compound, system, method, remark, ⁶¹Ni isotropic hyperfine coupling constant a_iso [MHz]
C-type yttrium(III) oxide, "Y-site Ni (Ni_{Y}), charge -2, spin 1/2, on the Y site with 6 O at a mean 2.28 Å, about C1 symmetry, nucleus: Ni with 3 O at 2.01 to 2.06 Å, part of the defect and with the most spin", DD-PBE0 on HSE06 geometries, "transition-metal guests' couplings missed their lab check; much of the isotropic part may be the PAW potential's error; the orbital term is left out, and may be large", 154
hexagonal lanthanum(III) oxide, "La-site Ni (Ni_{La}), charge 0, spin 3/2, about C3v symmetry, nucleus: Ni with 4 O at 1.86 to 1.94 Å, part of the defect and with the most spin", DD-PBE0 on HSE06 geometries, "transition-metal guests' couplings missed their lab check; much of the isotropic part may be the PAW potential's error; the orbital term is left out, and may be large", 54.4